{"formula": "AgAu₈Zn₆", "sg": "#148", "xc": "LDA", "density of states within about 0.4 eV of the Fermi level [states/eV per atom]": 0.273}
{"formula": "C₇Ta₃Ti₂V₂", "sg": "#166", "xc": "r²SCAN+D3(BJ)", "density of states within about 0.4 eV of the Fermi level [states/eV per atom]": 0.337}
{"formula": "D03 Mn₃Si", "case": "Bi-for-Si substitution, Bi doping level: 25%", "xc": "v2-sregTM", "remark": "doubtful: the cells may be in different spin or electronic states, so their differences needn't come from the stated change", "density of states within about 0.4 eV of the Fermi level [states/eV per atom]": 1.015, "spin polarisation near the Fermi level [%]": 5.91, "net spin moment of the cell [μB]": 26.79, "largest spin moment on one atom [μB]": 2.786}
{"formula": "Cr5Al8", "sg": "R3m", "case": "Mo substituting for Cr (next to 3 Al and 9 Cr), 1 in 10", "xc": "HLE17", "remark": "doubtful", "density of states within about 0.4 eV of the Fermi level [states/eV per atom]": 0.492, "spin polarisation near the Fermi level [%]": -10.49, "net spin moment of the cell [μB]": 25.84, "largest spin moment on one atom [μB]": 3.398}
{"formula": "PdPt₆Sn", "sg": "#123", "xc": "optB86b-vdW", "density of states within about 0.4 eV of the Fermi level [states/eV per atom]": 1.014}
{"formula": "CaCo₂In₉", "sg": "#191", "case": "Rh-for-Co substitution, sublattice concentration 1/6", "xc": "HSE06", "density of states within about 0.4 eV of the Fermi level [states/eV per atom]": 0.247}
{"formula": "Au₅SbSi", "sg": "#123", "case": "Pt-for-Au substitution (12-fold site), sublattice concentration 1/20", "xc": "N12", "density of states within about 0.4 eV of the Fermi level [states/eV per atom]": 0.280}
{"formula": "InNi₅Se", "sg": "#123", "xc": "r2SCAN", "density of states within about 0.4 eV of the Fermi level [states/eV per atom]": 0.585}
{"formula": "TaS2", "sg": "R-3m", "xc": "r2SCAN", "density of states within about 0.4 eV of the Fermi level [states/eV per atom]": 0.461}
{"formula": "In7Te", "sg": "Fm-3m", "case": "neutral In interstitial, 32-atom cell", "xc": "r²SCAN+SOC", "density of states within about 0.4 eV of the Fermi level [states/eV per atom]": 0.416}
{"formula": "AsFe₂PSr", "sg": "#107", "case": "Pb-for-As substitution, sublattice concentration 1/5", "xc": "LDA", "density of states within about 0.4 eV of the Fermi level [states/eV per atom]": 0.751}
{"formula": "Sn7Ge4Si", "sg": "P3m1", "case": "neutral Ge vacancy (site 3 of 4), 36-atom cell", "xc": "HSE06", "density of states within about 0.4 eV of the Fermi level [states/eV per atom]": 0.185}
{"formula": "In₂MnZr₆", "sg": "#189", "case": "neutral Zr self-interstitial, 27-atom host supercell", "xc": "r²SCAN+rVV10", "density of states within about 0.4 eV of the Fermi level [states/eV per atom]": 0.928}
{"formula": "C₃Si₇", "sg": "#119", "case": "neutral missing Si atom (site 2 of 4), 50-atom host supercell", "xc": "PBEsol", "density of states within about 0.4 eV of the Fermi level [states/eV per atom]": 0.123}
{"formula": "ScNi5Ga7", "sg": "C2", "case": "neutral Ni vacancy (next to 6 Ga and 4 Ni), 26-atom cell", "xc": "PBEsol", "remark": "doubtful: the average over energy may be far from the value at the Fermi level itself, and can even change the other way", "density of states within about 0.4 eV of the Fermi level [states/eV per atom]": 0.518}
{"formula": "BaCa", "sg": "#166", "case": "neutral Kr in an interstitial position, 32-atom host supercell", "xc": "HSE06", "density of states within about 0.4 eV of the Fermi level [states/eV per atom]": 1.115}
{"formula": "Cu3AsS4", "sg": "Pmn21", "xc": "SOGGA", "density of states within about 0.4 eV of the Fermi level [states/eV per atom]": 0.200}
{"formula": "CoCu₃Ti₄", "sg": "#107", "case": "neutral missing Ti atom (site 1 of 3), 32-atom host supercell", "xc": "HSE12s", "density of states within about 0.4 eV of the Fermi level [states/eV per atom]": 0.614}
{"formula": "CuMgPd₂", "sg": "#123", "xc": "HISS", "density of states within about 0.4 eV of the Fermi level [states/eV per atom]": 0.164}
{"formula": "Au₆Ge₃Sr₂", "sg": "#157", "case": "neutral missing Sr atom, 33-atom host supercell", "xc": "PBEsol", "density of states within about 0.4 eV of the Fermi level [states/eV per atom]": 0.385}
{"formula": "Mg2Rh2Al", "sg": "P4/mbm", "case": "neutral Rh-on-Al antisite, 40-atom cell", "xc": "PBEsol", "density of states within about 0.4 eV of the Fermi level [states/eV per atom]": 0.351}
{"formula": "AgHfZr", "sg": "#129", "case": "Au-for-Ag substitution, sublattice concentration 1/8", "xc": "vdW-DF-cx", "density of states within about 0.4 eV of the Fermi level [states/eV per atom]": 0.936}
{"formula": "Ba2Mg17", "sg": "R-3m", "case": "Ca substituting for Ba, 1 in 4", "xc": "LDA", "density of states within about 0.4 eV of the Fermi level [states/eV per atom]": 0.520}
{"formula": "Al₃Ir₂RhZr₃", "sg": "#157", "xc": "v2-sregTM", "density of states within about 0.4 eV of the Fermi level [states/eV per atom]": 0.577}
{"formula": "SeTa₂", "sg": "#129", "case": "Ge-for-Ta substitution (13-fold site), Ge doping level: 6.25%", "xc": "HSE06+D3(BJ)", "density of states within about 0.4 eV of the Fermi level [states/eV per atom]": 0.344}
{"formula": "InAl3B4As8", "sg": "Cm", "case": "S substituting for As (site 6 of 8), 1 in 24", "xc": "r²SCAN+SOC", "density of states within about 0.4 eV of the Fermi level [states/eV per atom]": 0.104}
{"formula": "W4Ni3", "sg": "P1", "case": "Ti substituting for W (site 2 of 4), 1 in 16", "xc": "HSE06", "density of states within about 0.4 eV of the Fermi level [states/eV per atom]": 0.634}
{"formula": "Ru3Ir", "sg": "P-6m2", "xc": "r2SCAN", "density of states within about 0.4 eV of the Fermi level [states/eV per atom]": 0.808}
{"formula": "In₆Pd₅", "sg": "#12", "case": "neutral missing In atom (12-fold site), 33-atom host supercell", "xc": "SG4", "density of states within about 0.4 eV of the Fermi level [states/eV per atom]": 0.385}
{"formula": "C₂SeY₂", "sg": "#2", "xc": "r2SCAN", "density of states within about 0.4 eV of the Fermi level [states/eV per atom]": 0.283}
{"formula": "Sc3Hf5N8", "sg": "R-3m", "case": "neutral Hf vacancy (site 2 of 3), 32-atom cell", "xc": "PBEsol", "density of states within about 0.4 eV of the Fermi level [states/eV per atom]": 0.199}
{"formula": "Sc₃Y₂", "sg": "#139", "xc": "r2SCAN", "density of states within about 0.4 eV of the Fermi level [states/eV per atom]": 1.654}